{"compound": "3R-MoS2", "space_group": "R3m", "system": "In on Mo's site", "method": "DFT-HSE06", "distance from the In atom to its nearest neighbour, S (charge -3) [Å]": 2.53, "displacement of the In atom from the lattice site (charge -3) [Å]": 0.02}
{"compound": "wurtzite CdS", "system": "In(Cd)", "method": "r²SCAN+rVV10", "distance from the In atom to its nearest neighbour, S (charge +1) [Å]": 2.46, "displacement of the In atom from the lattice site (charge +1) [Å]": 0.01}